Simulation summary

amorphous In-Ga-Zn oxide (In:Ga:Zn = 2:3:1), O atom (bonded to 2 In and 1 Ga; 2.62 Å from the defect) at interstitial H (charge -1; as H on metal; nearest metals In at 1.9 Å, In at 2.0 Å, Ga at 2.7 Å, In at 3.1 Å and Zn at 3.2 Å) by LAK on r²SCAN geometries (remark: such values missed their lab check; a learned potential made the glass; usually not the lowest form at this charge; includes a lasting rearrangement of the glass) -> ¹⁷O QCC (C_Q) 4.48 MHz
non-crystalline In–Ga–Zn oxide with [In]:[Ga]:[Zn] = 2:1:3, O atom (bonded to 1 In and 3 Zn at 1.97 to 2.21 Å), non-defective cell, melt-quench realization 3 by r²SCAN with semicore states (remark: such values missed their lab check; a learned potential made the glass) -> ¹⁷O QCC (C_Q) -3.50 MHz
amorphous In-Zn oxide (In:Zn = 1:3), O atom (bonded to 2 In and 2 Zn; 2.98 Å from the defect) at interstitial H (charge +1; as a hydroxyl; nearest metals Zn at 2.3 Å, Zn at 2.4 Å, In at 2.6 Å, In at 2.8 Å and In at 2.9 Å) by LAK on r²SCAN geometries (remark: such values missed their lab check; a learned potential made the glass) -> ¹⁷O QCC (C_Q) -2.25 MHz
a-GaZnO (Ga:Zn = 5:1), O atom (bonded to 3 Ga at 1.80 to 2.25 Å), non-defective cell, melt-quench realization 6 by r²SCAN with semicore states (remark: such values missed their lab check; a learned potential made the glass) -> ¹⁷O QCC (C_Q) 4.97 MHz
a-GaZnO (Ga:Zn = 1:1), O atom (bonded to 2 Ga and 1 Zn; 3.84 Å from the defect) at an O vacancy holding one H (charge +1; as H on metal; the missing O was bonded to 1 Ga and 3 Zn; nearest metals Zn at 2.0 Å, Zn at 2.0 Å, Ga at 2.1 Å, Zn at 2.1 Å and Ga at 3.2 Å) by LAK on r²SCAN geometries (remark: such values missed their lab check; a learned potential made the glass) -> ¹⁷O QCC (C_Q) 4.40 MHz
amorphous In-Ga oxide (In:Ga = 3:1), O atom (bonded to 2 In and 1 Ga; 3.63 Å from the defect) at an O vacancy holding two H (charge +2; as one H on metal and a hydroxyl; the missing O was bonded to 3 In and 1 Ga; nearest metals Ga at 2.0 Å, In at 2.1 Å, In at 2.2 Å, In at 2.4 Å and In at 3.6 Å) by r²SCAN (remark: such values missed their lab check; a learned potential made the glass) -> ¹⁷O QCC (C_Q) 5.86 MHz, quadrupole asymmetry parameter η 0.33
amorphous Ga-Zn oxide (Ga:Zn = 1:2), O atom (bonded to 1 Ga and 3 Zn; 2.58 Å from the defect) at an O vacancy with one H 3.9 Å away (charge -1; as H on metal; the missing O was bonded to 4 Zn; the metals nearest to the vacant site are Zn at 1.6 Å, Zn at 1.8 Å, Zn at 1.9 Å, Zn at 2.1 Å and Zn at 2.9 Å) by r²SCAN (remark: such values missed their lab check; a learned potential made the glass; it may ionize in a larger cell; metals trap two of the electrons, and in HSE06 such forms are almost never as stable as charge +1) -> ¹⁷O QCC (C_Q) -3.30 MHz, quadrupole asymmetry parameter η 0.56
amorphous In-Ga-Zn oxide (In:Ga:Zn = 1:2:1), O atom (bonded to 1 In and 3 Zn; 3.41 Å from the defect) at an O vacancy (charge 0; the missing O was bonded to 1 In, 1 Ga and 1 Zn; nearest metals Ga at 1.6 Å, Zn at 1.8 Å, In at 2.5 Å, Zn at 3.2 Å and Ga at 3.3 Å) by r²SCAN (remark: such values missed their lab check; a learned potential made the glass) -> ¹⁷O QCC (C_Q) 3.19 MHz, quadrupole asymmetry parameter η 0.59
a-InZnO (In:Zn = 1:2), O atom (neighbours Zn at 1.98 Å (which has 4 O), In at 2.12 Å (5 O), In at 2.21 Å (4 O); 3.75 Å from the defect) at an O vacancy holding one H (charge -1; as H on metal; the missing O was bonded to 3 In and 1 Zn; nearest metals In at 2.2 Å, In at 2.2 Å, Zn at 2.3 Å, In at 2.3 Å and In at 3.1 Å) by LAK on r²SCAN geometries (remark: such values missed their lab check; a learned potential made the glass; it may ionize in a larger cell; metals trap two of the electrons, and in HSE06 such forms are almost never as stable as charge +1; the sign means little, as η is near 1) -> ¹⁷O QCC (C_Q) 4.01 MHz, quadrupole asymmetry parameter η 0.80
a-InZnO (In:Zn = 2:1), O atom (neighbours Zn at 1.92 Å (which has 5 O), Zn at 1.94 Å (4 O), In at 2.15 Å (4 O); 3.05 Å from the defect) at an O vacancy holding one H (charge +1; as H on metal; the missing O was bonded to 3 In; nearest metals In at 1.7 Å, In at 2.0 Å, In at 3.3 Å, Zn at 3.5 Å and In at 3.6 Å) by r²SCAN (remark: such values missed their lab check; a learned potential made the glass; includes a lasting rearrangement of the glass) -> ¹⁷O QCC (C_Q) 3.50 MHz, quadrupole asymmetry parameter η 0.21
a-InGaO (In:Ga = 2:1), O atom (bonded to 1 In and 2 Ga; 3.68 Å from the defect) at interstitial H (charge -1; as a hydroxyl; nearest metals In at 2.8 Å, In at 2.8 Å, In at 3.0 Å, In at 3.0 Å and In at 3.2 Å) by HSE06 on r²SCAN geometries (remark: such values missed their lab check; a learned potential made the glass; metals trap two of the electrons, and in HSE06 such forms are almost never as stable as charge +1; includes a lasting rearrangement of the glass) -> ¹⁷O QCC (C_Q) 6.08 MHz
non-crystalline In–Ga–Zn oxide with [In]:[Ga]:[Zn] = 1:3:6, O atom (bonded to 2 Ga and 1 Zn; 2.57 Å from the defect) at an O vacancy holding one H (charge +1; as H on metal; the missing O was bonded to 1 Ga and 3 Zn; nearest metals Zn at 1.7 Å, Zn at 2.1 Å, Ga at 2.7 Å, Zn at 2.7 Å and Ga at 3.5 Å) by HSE06 on r²SCAN geometries (remark: such values missed their lab check; a learned potential made the glass) -> ¹⁷O QCC (C_Q) 6.12 MHz
amorphous In-Zn oxide (In:Zn = 5:1), O atom (bonded to 3 In and 1 Zn; 3.57 Å from the defect) at interstitial H (charge +1; as a hydroxyl; nearest metals In at 2.6 Å, In at 2.6 Å, In at 2.6 Å, In at 2.8 Å and In at 3.4 Å) by r²SCAN (remark: such values missed their lab check; a learned potential made the glass; the sign means little, as η is near 1) -> ¹⁷O QCC (C_Q) -2.47 MHz, quadrupole asymmetry parameter η 0.96
non-crystalline In–Ga–Zn oxide with [In]:[Ga]:[Zn] = 1:1:4, O atom (bonded to 1 In, 1 Ga and 1 Zn; 3.84 Å from the defect) at interstitial H (charge -1; as H on metal; nearest metals Zn at 1.6 Å, Zn at 1.8 Å, Zn at 2.7 Å, Zn at 3.0 Å and Ga at 3.1 Å) by r²SCAN (remark: such values missed their lab check; a learned potential made the glass; usually not the lowest form at this charge) -> ¹⁷O QCC (C_Q) 4.10 MHz, quadrupole asymmetry parameter η 0.48
non-crystalline In–Ga–Zn oxide with [In]:[Ga]:[Zn] = 3:2:1, O atom (bonded to 1 In and 2 Ga at 1.89 to 2.08 Å), non-defective cell, melt-quench realization 6 by LAK on r²SCAN geometries (remark: such values missed their lab check; a learned potential made the glass) -> ¹⁷O QCC (C_Q) 5.04 MHz
non-crystalline In–Ga–Zn oxide with [In]:[Ga]:[Zn] = 5:1:6, O atom (bonded to 2 In and 2 Zn at 1.92 to 2.40 Å), non-defective cell, melt-quench realization 7 by r²SCAN with semicore states (remark: such values missed their lab check; a learned potential made the glass) -> ¹⁷O QCC (C_Q) 4.71 MHz